First-principles data

A (100)-cut slab of YPdBC (thickness: approx. 9 Å, indexing: ordered cell, substitution: Pt for outermost Pd) was studied in r²SCAN, where its electron work function equals 3.84 eV.

Na_Ca in a sheet of CaTlBr3 (substituted fraction x = 1/6) was studied in HSE, where its unit cell dimension a equals 4.311 Å, its lattice parameter b equals 11.94 Å, its separation of the outermost nuclei along the surface normal equals 4.446 Å, its mean dopant-site bond length (CN = 6) equals 3.006 Å and its relative variation of the area per atom equals -1.142 %.